First-principles data

compound; symmetry; system; method; remark; result; expt.
pristine W(110) slab; -; band of the antisymmetric Mo-Cl stretch of Cl bonded to Mo and W (one mode per cell) at the reacting site after the step MoCl5 → MoCl4* + Cl*, 1.1 nm² cell; r2SCAN+rVV10; "such values missed their lab check in r2SCAN+rVV10; the product may have lower forms"; harmonic wavenumber 306 cm^-1; -
pristine molybdenum (110) substrate; -; "surface Mo atom (bonded to 10 Mo, and to W of the adsorbate; level with the adsorbate-free surface's top heavy atom) beside reacted W(NtBu)2(NMe2)2 (split into C10H24N3W (on Mo) and C2H6N (on Mo)), coverage 0.65 per nm²"; r2SCAN on r2SCAN+rVV10 geometries; other products may be lower; "ground-state q_Bader(Mo) -0.03 e; atoms-in-molecules (AIM) charge on Mo with the core vacancy present and its charge counted -0.54 e"; -
gaseous Se(SiMe3)Cl; -; name: chloro(trimethylsilyl)selenium; G0W0@ωB97X-D3(BJ)//ωB97X-D3(BJ); -; "binding energy of occupied level 7, counted from the highest, with levels of like energy grouped 14.3 eV; binding energy of occupied level 8, counted from the highest, with levels of like energy grouped 14.7 eV; binding energy of occupied level 9, counted from the highest, with levels of like energy grouped 15.0 eV; binding energy of occupied level 10, counted from the highest, with levels of like energy grouped 16.0 eV"; -
a-InGaO (In:Ga = 1:1); -; "Ga atom (with a share of the trapped electrons; neighbours O at 1.87, 1.95 and 1.96 Å; nearest metal In at 3.06 Å; 1.57 Å from the defect) at an O vacancy (charge 0; the missing O was bonded to 3 In and 1 Ga; nearest metals Ga at 1.6 Å, In at 2.1 Å, In at 2.3 Å, In at 2.6 Å and In at 3.2 Å)"; LAK ΔSCF on r2SCAN geometries; "not checked against measurements; a learned potential made the glass"; XPS chemical shift ΔEb of the Ga 2p level relative to its mean in the defect-free film -0.82 eV; -
polar orthorhombic HfO2; Pca21; nearest-neighbor H_{i}–Sc_{Hf} pair, charge -1, spin 1/2, about C1 symmetry, nucleus: O with 4 Hf at 2.11 to 2.27 Å, 2.7 Å from the atom with the most spin; PBEsol on HSE06 geometries; "this charge is never the stable one; the electron may be partly the host's own"; "isotropic hyperfine interaction with the oxygen-17 nucleus -15.7 MHz; anisotropic ¹⁷O hyperfine coupling constant b (A∥ = a + 2b) -7.52 MHz; spin-up minus spin-down electron count in the atom's Voronoi cell 0.070 electrons"; -
fourth transition state for breaking the Zr-O bond of ZrF3-OZr(OH)3 by H3PO4 in water, with ZrF3-OZr(OH)3 as a cluster model of ZrO2; -; "3 further explicit waters, etchant at 1 mol/L, a path on which the metal first binds the new group; at this point: Zr-O breaks"; B3LYP-D4/C-PCM; -; "d(Zr–O) for the bond to the leaving group 2.957 angstrom; imaginary frequency magnitude 102 cm^-1"; -
W substituting for Si at the coincidence interface of C54 TiSi2(001) with Ru(0001); -; one solute atom per 0.79 nm², matched at 1:3 surface cells, rotated by 29.9°, Ru strained by 2% and 1.4%, with a the shortest axis and c the longest; PBEsol; "not checked against measurements; an idealized interface, with no sites tried inside the Ru"; E_seg at the most stable segregation site, relative to a substitutional site in bulk TiSi2 (negative if bound) -0.73 eV; -
cubic Al2Pt; Fm-3m; Mn_{Pt}; r2SCAN; -; "net Bader charge of manganese -2.27 e; local magnetic moment on Mn 3.11 μB; relaxation volume ΔV_rel 1.2 Å³; nearest Mn–Al separation 2.56 angstrom"; -
gaseous VCpF; -; name: (cyclopentadienyl)fluorovanadium; G0W0@ωB97X-D3(BJ)//ωB97X-D3(BJ); not checked against measurements; "binding energy of occupied level 7, counted from the highest, with levels of like energy grouped 13.6 eV; binding energy of occupied level 8, counted from the highest, with levels of like energy grouped 14.0 eV; binding energy of occupied level 9, counted from the highest, with levels of like energy grouped 14.3 eV; binding energy of occupied level 10, counted from the highest, with levels of like energy grouped 14.3 eV; binding energy of occupied level 11, counted from the highest, with levels of like energy grouped 18.1 eV; binding energy of occupied level 12, counted from the highest, with levels of like energy grouped 18.5 eV"; -
wurtzite GaN with 4.17% Mg and 2.08% Ta on the cation sublattice; -; stress-free, one quasi-random Ga45Mg2TaN48 cell, uniform polarization reversal through the layered hexagonal structure; PBEsol; not checked against measurements; "energy barrier to polarisation reversal, ΔEb 411.5 meV per formula unit; energy offset of the reversed-polarization state from the starting state, without dopant migration 0.4 meV per formula unit; ½ΔP on switching, c-axis component 132.1 μC/cm²"; -
3C-SiC; F-43m; Sc on Si's site, net spin 1 μB at charge 0 and 0 μB at charge -1; HSE06; -; "(0/−1) acceptor level above the valence band 0.55 eV; (0/−1) acceptor level below the conduction band 1.67 eV"; SiC (6H, P63mc): defect level above the valence band = 0.55 eV (for Sc, acceptor, thermal ionisation energy, one of two values, Hall or admittance spectroscopy), defect level above the valence band = 0.24 eV (for Sc, acceptor)
tetragonal Pt2Si; I4/mmm; unsupported (101) film with a thickness of 0.66 nm, made, 6 atomic layers, both faces Pt-terminated and cut 0.82 Å above the next Si layer, 300 K, current along [1-1-1]; PBEsol on rescaled r2SCAN geometries; not checked against measurements; "G_ball/W 4.21 G₀/nm; Sharvin conductance per unit cross section GSh/A 0.497 ×10¹⁵ S/m²; ballistic conductance per unit area relative to bulk 0.612; conductivity ratio σ/σ_bulk assuming equal, constant relaxation times 0.538"; -
bare AlN(10-10); -; "N atom (bonded to 2 C and Hf, and to Al of the surface; one of 3 alike) of intact adsorbed Hf(NEtMe)4, coverage 0.59 per nm²"; r2SCAN on r2SCAN+rVV10 geometries; "partly dissociated, with a bond stretched by over 18%; at best metastable, as a reacted form is lower"; "ground-state q_Bader(N) -1.43 e; atoms-in-molecules (AIM) charge on N with the core vacancy present and its charge counted -1.29 e; Bader electron gain ΔN of the adsorbate in response to core ionization (overestimates the transferred charge) 0.18; initial-state ΔBE(N 1s) range across like atoms (max − min) 0.36 eV"; -
monoclinic (P21/c) HfO2 with La on 12.5% of the cation sites and Mo on 6.25% of the cation sites; -; stress-free, one quasi-random Hf26La4Mo2O64 cell; HSE06; the monoclinic phase is strongly distorted; "direction-averaged clamped-strain static permittivity 25.1; lowest principal static κ at fixed strain 17.9; middle eigenvalue of the static dielectric tensor at fixed strain 27.3; highest principal static k value at fixed strain 30.1"; -
bixbyite Y2O3; -; nearest-neighbor H_{i}–Ge_{Y} pair, charge 0, on the Y site with 6 O at 2.28 Å, atom: O with 3 Y at 2.14 to 2.25 Å, 2.7 Å from the defect; PBEsol ΔSCF on r2SCAN geometries; such values missed their lab check; change in oxygen 1s binding energy from its perfect-crystal value -0.63 eV; -
reaction Rh(MeCp)(chd)* → Rh(cyclo[CH2CHCHCHCHCH])(MeCp)* + H* on Rh(111) precovered with 7.6 CO per nm²; -; 1.57 nm² cell, chd: 1,3-cyclohexadiene; rev-vdW-DF2; "this method missed its lab check on clean surfaces' barriers; the barrier may be too high, as the path starts above the reactants' lowest state; any barrier to entering the layer is left out"; ETS relative to the gas-phase reactant -1.28 eV; -